Computed values

Formula  System  Functional  Remark  Result
rearranged form of fluorinated β-Ga2O3(010), with terminal F and bridging F  recoil ejection of O from the surface, 25° off-normal (outward) kick at a random open azimuth on the O atom 1.75 Å under the highest atom, 3-fold O-Ga bonded to the surface, 1.37 nm² surface cell at 0 K  r2SCAN molecular dynamics  not checked against measurements  estimated outward kinetic energy of the ejected O atom after a recoil of 10.05 eV 0.49 eV; estimated outward kinetic energy of the ejected O atom after a recoil of 10.64 eV 1.43 eV; estimated outward kinetic energy of the ejected O atom after a recoil of 12.66 eV 3.52 eV
diffusion of the pair of substitutional Si and a vacancy on Ta sites along the (0001) twin boundary in WC-type TaN  -  RPBE  not checked against measurements; not relaxed in its magnetic state  excess migration barrier over bulk for the easiest direction -0.01 eV; migration barrier in the easiest direction minus the bulk's, plus the segregation energy -1.06 eV